DFT results

## CrIr6Mn [P-6m2]
GGA-PBEsol results
energy relative to the composition-weighted average of CrIr3 and MnIr3 in their P63/mmc forms: -1.545 meV atom⁻¹
Poisson's ratio (Voigt–Reuss–Hill average): 0.274
aggregate compressional wave velocity VP: 5.435 km s⁻¹
transverse acoustic velocity vT in polycrystalline form: 3.033 km s⁻¹
Debye characteristic temperature from elastic data: 423.7 K